Computed values

With ωB97M-V/SMD//B3LYP-D4, we obtain for the GeH(OH)2-SiH3 + H2SO5 reaction in water (Ge–Si bond oxidation, cluster model of SiGe) (3 more explicit waters, c(etchant) = 1 mol/L, etchant preassembled, oxidation in multiple steps) (remark: this method missed its lab check; ωB97M-V's barriers for Ge and SiGe are far above those from measured etch rates) an effective activation Gibbs energy at 25 °C (maximum rise above the lowest preceding minimum, reactants included) of 77.5 kJ mol⁻¹ and a base-10 logarithm of the per-bond Eyring rate in s⁻¹ at 25 °C and a pre-associated etchant concentration of 1 mol L⁻¹ of -0.8. With PBE0-D3(BJ)/SMD//B3LYP-D4, we obtain for the aqueous-phase Ge-H oxidation of GeH3-H by H2O2 with HCl (concerted oxidation pathway, 3 extra explicit waters, 1 mol L⁻¹ pre-associated etchant) (remark: this method missed its lab check; B3LYP-D4 and ωB97M-V disagree, so the saddle may be misplaced; ωB97M-V's barriers for Ge and SiGe are far above those from measured etch rates) an effective activation Gibbs energy at 25 °C (maximum rise above the lowest preceding minimum, reactants included) of 109.4 kJ mol⁻¹ and a base-10 logarithm of the per-bond Eyring rate in s⁻¹ at 25 °C and a pre-associated etchant concentration of 1 mol L⁻¹ of -6.4. Calculations on the aqueous-phase oxidation of the germanium–silicon bond in GeH3-SiH3 (a model cluster for SiGe) using H2O2 as the oxidant along with NH3 (3 more explicit waters, c(etchant) = 1 mol/L, etchant preassembled, oxidation in multiple steps) with PBE0-D3(BJ)/SMD//B3LYP-D4 (remark: this method missed its lab check; ωB97M-V's barriers for Ge and SiGe are far above those from measured etch rates) yield an effective activation Gibbs energy at 25 °C (maximum rise above the lowest preceding minimum, reactants included) of 73.8 kJ mol⁻¹ and a base-10 logarithm of the per-bond Eyring rate in s⁻¹ at 25 °C and a pre-associated etchant concentration of 1 mol L⁻¹ of -0.1. With ωB97M-V/SMD//B3LYP-D4, we obtain for acid hydrolysis with H3O⁺ of the Si–H bond of Si(SiH3)F2–H, a Si cluster model, in water (with 3 extra explicit water molecules and 1 M etchant, via an associative route) (remark: this method missed its lab check; probably too high, as the hydronium must stay beside the bond) an effective activation Gibbs energy at 25 °C (maximum rise above the lowest preceding minimum, reactants included) of 101.9 kJ mol⁻¹, a log10 of the pseudo-first-order Eyring rate constant per bond in s⁻¹ at 25 °C and 1 mol/L etchant of -5.1 and a log_10 of the per-bond second-order Eyring rate constant (M⁻¹ s⁻¹) at 25 °C in the dilute limit of -5.1. Calculations on the Ga(OH)2(H2O)-PH2 + H2O2 reaction in water (Ga–P bond oxidation, cluster model of GaP) (3 additional explicit water molecules, 1 M etchant, stepwise oxidation) with DLPNO-CCSD(T)/CBS//B3LYP-D4 plus ωB97M-V/SMD solvation (remark: this method missed its lab check; the metal has fewer neighbors than in many solids, so may react far more easily than its film; the metal may hold too few waters; ωB97M-V's barriers on metals are below measured ones) yield an effective activation Gibbs energy at 25 °C (maximum rise above the lowest preceding minimum, reactants included) of 83.9 kJ mol⁻¹ and a log10 of the pseudo-first-order Eyring rate constant per bond in s⁻¹ at 25 °C and 1 mol/L etchant of -1.9. Calculations on the aqueous cleavage of the Si-N bond of SiCl(OH)2-NHSiH3 (a cluster model of nitride with leftover Cl) by HF with H3PO4 (3 more waters included explicitly, 1 mol dm⁻³ etchant with its components already associated, proceeds associatively, not by the lowest path found) with r2SCAN-D4/SMD//B3LYP-D4 (remark: this method missed its lab check; ωB97M-V's Si-N barriers are far below those from measured etch rates) yield an effective activation Gibbs energy at 25 °C (maximum rise above the lowest preceding minimum, reactants included) of 44.2 kJ mol⁻¹. With r2SCAN-D4/SMD//B3LYP-D4, we obtain for the aqueous oxidation of the Si-Ge bond of Si(OH)-Ge at a corner of a ten-atom cage cut from silicon and capped with H, as on a (111) face, with Si elsewhere (a cluster model of SiGe) by H2O2 (3 additional explicit water molecules, 1 M etchant, stepwise oxidation) (remark: this method missed its lab check; ωB97M-V's barriers for Ge and SiGe are far above those from measured etch rates) an effective activation Gibbs energy at 25 °C (maximum rise above the lowest preceding minimum, reactants included) of 61.8 kJ mol⁻¹ and a log10 of the pseudo-first-order Eyring rate constant per bond in s⁻¹ at 25 °C and 1 mol/L etchant of 2.0. Calculations on the aqueous cleavage of the Si-Si bond of Si(OH)3-SiH2PH2 (a cluster model of phosphorus-doped silicon) by OH⁻ (with 3 extra explicit water molecules and 1 M etchant, via an associative route) with ωB97M-V/SMD//B3LYP-D4 (remark: this method missed its lab check) yield an effective activation Gibbs energy at 25 °C (maximum rise above the lowest preceding minimum, reactants included) of 52.2 kJ mol⁻¹, a log10 of the pseudo-first-order Eyring rate constant per bond in s⁻¹ at 25 °C and 1 mol/L etchant of 3.7 and a log_10 of the per-bond second-order Eyring rate constant (M⁻¹ s⁻¹) at 25 °C in the dilute limit of 6.7. With ωB97M-V/SMD//B3LYP-D4, we obtain for aqueous acidic Si–N hydrolysis in a silicon nitride cluster model (ring SiF2NH(SiH2NH), site SiF2-NH, acid H3O⁺) (3 extra explicit H2O, [etchant] = 1 M, direct route, no adduct) (remark: this method missed its lab check; rough, as its top isn't a saddle; ωB97M-V's Si-N barriers are far below those from measured etch rates) an effective activation Gibbs energy at 25 °C (maximum rise above the lowest preceding minimum, reactants included) of 40.3 kJ mol⁻¹, a log10 of the pseudo-first-order Eyring rate constant per bond in s⁻¹ at 25 °C and 1 mol/L etchant of 5.7 and a log_10 of the per-bond second-order Eyring rate constant (M⁻¹ s⁻¹) at 25 °C in the dilute limit of 5.7. With PBE0-D3(BJ)/SMD//B3LYP-D4, we obtain for the aqueous reaction of H3PO4 with SiF3–N(SiH3)2 (a molecular model of silicon nitride) to cleave the Si–N linkage (with 2 extra explicit water molecules and 1 M etchant, via an associative route) (remark: this method missed its lab check; ωB97M-V's Si-N barriers are far below those from measured etch rates) an effective activation Gibbs energy at 25 °C (maximum rise above the lowest preceding minimum, reactants included) of 42.9 kJ mol⁻¹ and a log10 of the pseudo-first-order Eyring rate constant per bond in s⁻¹ at 25 °C and 1 mol/L etchant of 5.3. With r2SCAN-D4/SMD//B3LYP-D4, we obtain for the aqueous-phase oxidation of the silicon–germanium bond in SiH3-GeH3 (a model cluster for SiGe) using H2O2 as the oxidant along with NH3 (microsolvated with 3 more H2O, 1 mol/L etchant, pre-formed etchant complex, alternative route, oxidation in several steps) (remark: this method missed its lab check; the vibrations don't confirm a saddle; ωB97M-V's barriers for Ge and SiGe are far above those from measured etch rates) an effective activation Gibbs energy at 25 °C (maximum rise above the lowest preceding minimum, reactants included) of 67.5 kJ mol⁻¹. Calculations on OH⁻-induced splitting of Si(OH)2F-GeH3 (SiGe model cluster) at its Si–Ge bond under aqueous conditions (with 3 extra explicit water molecules and 1 M etchant, via an associative route) with PBE0-D3(BJ)/SMD//B3LYP-D4 (remark: this method missed its lab check; ωB97M-V's barriers for Ge and SiGe are far above those from measured etch rates) yield an effective activation Gibbs energy at 25 °C (maximum rise above the lowest preceding minimum, reactants included) of 54.6 kJ mol⁻¹ and a log10 of the pseudo-first-order Eyring rate constant per bond in s⁻¹ at 25 °C and 1 mol/L etchant of 3.2.